Computed values

According to SevenNet-0 (machine-learned potential), Ga2AlAs2P (F222) (remark: doubtful: the cell and its end members may not have kept one structure) has a ΔE_mix vs. F222 Ga2AlAs3 and F222 Ga2AlP3 of 30.04 meV atom⁻¹.